* Co₂RhAg₂Al₅ in No. 38: vdW-DF3-opt1 density of electronic states g(E) within roughly 0.4 eV on either side of the Fermi level 0.353 states/eV per atom
* ZrTi₃Ru₂ in No. 123, W dopant on a Ti site (WTi) (13-fold site), 1 of 12 replaced: HSE06 density of electronic states g(E) within roughly 0.4 eV on either side of the Fermi level 0.519 states/eV per atom
* Yb₃Pt₄ in No. 148: r²SCAN (remark: doubtful) density of electronic states g(E) within roughly 0.4 eV on either side of the Fermi level 6.545 states/eV per atom
* MgCu3Ga2 in P63/mmc, Ag substituting for Mg, 1 in 6: HSE06 density of electronic states g(E) within roughly 0.4 eV on either side of the Fermi level 0.225 states/eV per atom